monoclinic Mg₂Ir₂Ga₃ (C2/m, No. 12), +2.4% biaxial strain in the (001) plane by r²SCAN -> distance from magnesium to the furthest atom in its first coordination sphere 3.413 angstrom, perpendicular strain ε⊥ along the (001) normal -2.365 %
α-Mg₂V₂O₇, -3% uniaxial strain along [010] by HSE -> distance from magnesium to the furthest atom in its first coordination sphere 2.196 angstrom, ⟨ε⊥⟩ 0.931 %